Task: estimate the DFT (r2SCAN) result for interstitial Ti in diamond cubic Si [Fd-3m] (charge +1, 3 unpaired electrons).
Answer: Ti-Si bond length (4 nearest Si atoms) 2.47 Å, k_stretch(Ti–Si) for the 4 nearest Si atoms 5.6 eV/Å², Ti–Si distance (5th to 10th nearest Si atoms) 2.77 Å and Ti–Si stretching force constant for the 5th to 10th nearest Si atoms 2.5 eV/Å²